According to HSE, the N_O centre near the interface of Al2SiO5-capped GaN(0001) (a-Al2SiO5/GaN(0001) (Ga face) interface 1, site in the a-Al2SiO5 0.8 Å from the interface, 2 Al + 1 Ga neighbours) (remark: one site in one model; one charge is only metastable; the glass itself may hold the carrier; not converged with the cell's size; this method missed its lab check) has a defect transition level (+3/+2) above EV of GaN of -0.22 eV, a (+3/+2) charge transition level below the CBM of GaN of 3.43 eV, a thermodynamic charge-state transition energy (+3/+2) measured from the valence band top of amorphous Al2SiO5 of 0.58 eV and a thermodynamic transition level (+3/+2), energy below the conduction band minimum of amorphous Al2SiO5 of 5.14 eV.
At the HISS level, F on N's site near the interface of Al2O3 on GaN(0001) (6.2 Å into the GaN from interface 1, the Ga face, (0001), of GaN against Al2O3) (remark: one site in one model; the same calculation in HSE06 missed its lab check) shows a defect transition level (+2/0) above EV of GaN of 3.08 eV.
According to HSE, a Ga vacancy with added 2 H near the interface of SiO2 on the polar faces of GaN (Ga-face GaN(0001)/SiO2, interface no. 1, 3.3 Å on the GaN side) (remark: one site in one model; a broken-symmetry spin state; this method missed its lab check) has a defect transition level (+1/0) above EV of GaN of 0.42 eV.
According to HISS, an N vacancy near the interface of Si3N4 on the polar faces of GaN (GaN side of interface 2, the N-face (000-1) of GaN facing Si3N4, 6.0 Å in, 4 Ga neighbours) (remark: one site in one model; the same calculation in HSE06 missed its lab check) has a defect transition level (+3/+1) above EV of GaN of 0.84 eV, a defect transition level (+1/0) above EV of GaN of 3.45 eV and a defect transition level (0/-1) above EV of GaN of 3.54 eV.
According to r²SCAN, a near-interface interstitial H atom in the HfO2-on-GaN(0001) stack (HfO2 on N-face GaN(000-1), interface 2, 5.1 Å deep in the GaN, 1 N neighbours for q = +1, 3 Ga for q = -1) (remark: one site in one model; a metastable level in HSE06; the same calculation in HSE06 missed its lab check) has a defect transition level (0/-1) above EV of GaN of 1.29 eV.
At the r²SCAN level, a vacant Al site close to the coherent, pseudomorphic Al0.5Ga0.5N/GaN(0001) interface (3.5 Å into the Al0.5Ga0.5N from interface 2, the N-face (000-1) of GaN against Al0.5Ga0.5N, site bonded to 4 N) (remark: one site in one model; the same calculation in HSE06 missed its lab check) shows a defect transition level (0/-1) above EV of GaN of 0.79 eV, a defect transition level (-1/-2) above EV of GaN of 1.22 eV and a defect transition level (-2/-3) above EV of GaN of 1.60 eV.